Within r²SCAN+rVV10, Fe_3 cluster on TiN(111) with NH at 100% of the next-layer N sites (most stable horizontal arrangement) (remark: an idealized termination) is found to have a minimum Fe-Fe interatomic distance in the cluster of 2.56 Å, a minimum distance to surface N atoms of 1.89 Å, a cluster charge by Bader (QTAIM) partitioning of 1.66 e, a net spin magnetisation of the cluster by Hirshfeld partitioning of 1.5 μB and an adhesion energy relative to the free cluster frozen in its supported geometry (positive = bound) of 5.28 eV.
iron cluster (n = 4) on a bare WC(0001) substrate with an tungsten-terminated surface (lowest-energy 3D or upright configuration) was studied in r²SCAN+rVV10, where its minimum Fe-Fe interatomic distance in the cluster equals 2.32 Å, its minimum distance to surface W atoms equals 2.53 Å, its cluster charge by Bader (QTAIM) partitioning equals -0.16 e, its net spin magnetisation of the cluster by Hirshfeld partitioning equals 11.4 μB and its adhesion energy relative to the free cluster frozen in its supported geometry (positive = bound) equals 9.24 eV.
Fe6/Pt(111) (most stable horizontal arrangement) was studied in r²SCAN+rVV10 (remark: includes a change of the slab's own moment), where its minimum Fe-Fe interatomic distance in the cluster equals 2.46 Å, its minimum distance to surface Pt atoms equals 2.41 Å, its cluster charge by Bader (QTAIM) partitioning equals 3.06 e, its net spin magnetisation of the cluster by Hirshfeld partitioning equals 20.8 μB and its adhesion energy relative to the free cluster frozen in its supported geometry (positive = bound) equals 18.08 eV.
a 2-atom Fe cluster on bare wurtzite ZnO(10-10) (lowest flat-lying form) was studied in r²SCAN+rVV10, where its minimum Fe-Fe interatomic distance in the cluster equals 2.84 Å, its minimum distance to surface O atoms equals 1.99 Å, its cluster charge by Bader (QTAIM) partitioning equals 1.39 e, its net spin magnetisation of the cluster by Hirshfeld partitioning equals 6.7 μB and its adhesion energy relative to the free cluster frozen in its supported geometry (positive = bound) equals 4.49 eV.